crystal; symmetry; method; enthalpy of formation [eV atom⁻¹]
MgPd2Cu; Fm-3m; HSE06 hybrid DFT; -0.63
ordered HgS0.75Se0.25; Pmm2; DFT (PBEsol); -0.20
Nb4MoN5; Amm2; MACE-MPA-0 (machine-learned potential); -0.91
YCuZn4; R3m; r2SCAN meta-GGA; -0.18